We ran r2SCAN-D4/SMD//B3LYP-D4 with no outer waters on the addition of one C2H4NO2⁻ ligand to [In(C2H4NO2)2(H2O)2]⁺ in water to form neutral [In(C2H4NO2)3] with loss of 2 H2O (ligand, in any protonation state: glycinate) (remark: the same calculation in ωB97M-V/SMD missed its lab check; the method's mean absolute error on like measurements is 10.1 log units) and found that its log10 of the association constant at 25 °C is 14.7. We ran ωB97M-V/SMD//B3LYP-D4 with no outer waters on the solution equilibrium [Fe(C2H8N2)2(H2O)2]^3+ + C2H8N2 <=> [Fe(C2H8N2)3]^3+ + 2 H2O with water as the solvent (ligand, in any protonation state: ethylenediamine) (remark: this method missed its lab check; the method's mean absolute error on like measurements is 9.3 log units) and found that its log10 of the association constant at 25 °C is 19.0 and its standard free energy of reaction (ΔG°_r, 25 °C) is -108.5 kJ/mol. We ran ωB97M-V/SMD//B3LYP-D4 with 12 explicit outer waters on the reaction of [CoI(H2O)5]⁺ with I⁻ in water to give dissolved [CoI2(H2O)4] and H2O (remark: this method missed its lab check; the method's mean absolute error on like measurements is 2.5 log units) and found that its log10 of the association constant at 25 °C is -3.0 and its standard free energy of reaction (ΔG°_r, 25 °C) is 17.2 kJ/mol. When the aqueous equilibrium [Ce(H2O)9]⁴⁺ + NO3⁻ ⇌ [Ce(NO3)(H2O)8]³⁺ + H2O (ligand, in any protonation state: nitrate) is calculated with ωB97M-V/C-PCM//B3LYP-D4 with no outer waters (remark: the same calculation in ωB97M-V/SMD missed its lab check), the log10 of the association constant at 25 °C is 8.7.